Q: What does r2SCAN+rVV10 give for tris(dimethylamino)silane adsorbed on clean tungsten (110) surface (in-plane cell area 1.13 nm²)?
A: The shortest distance from the molecule's N to the surface's W is 2.27 Å, the elongation of the molecule's most stretched Si-N bond on adsorption is 9 % and the net Bader charge of the adsorbed molecule is -0.52 e.